## HfSn2SiO8 (#156)
AM05 results
mean electron effective mass: 0.71 m_e

## In2GaAl2P5 (#8)
GGA-PBE results
volume: 22.9 Å³/atom

## Ta5CrC6 (#12)
GGA-PBEsol results
formation energy: -0.51 eV/atom

## Mn2Pd3Ag3 (I4mm), +1.5% uniaxial strain along [001]
GGA-PBEsol results
net magnetic moment: 1.10 μB/atom

## Cd2Ga2O5 (#164), at 2 GPa
GW (G0W0@PBE) results
calculated smallest direct gap: 1.651 eV

## InGaSb2 (Ima2)
WC results
formation energy: -0.08 eV/atom

## Cu2O (copper(I) oxide) (#224)
GGA-PBEsol results
remark: without LO-TO splitting
highest zone-center phonon frequency: 662 cm-1
experimental value: highest zone-centre phonon = 79 meV (Γ4- (Γ15-) mode)

## Ba2Pd4PBi3 (P4mm)
PW91 results
density of states within about 0.2 eV of the Fermi level: 0.546 states/eV per atom

## Ni3ZnO4 (#223)
PBE+rVV10L results
calculated band gap: 0.00 eV

## MgCoO2 (#8), biaxial ε∥ = +0.5%, (100) plane
MACE-MPA-0 (machine-learned potential) results
volume: 12.3 Å³/atom

## Mn6PbGe (P-6m2)
LDA results
net magnetic moment: 1.09 μB/atom

## paraelectric LN, at 1.5 GPa
GGA-PBEsol results
remark: doubtful
hole mass (harmonic mean over directions): 1.756 m_e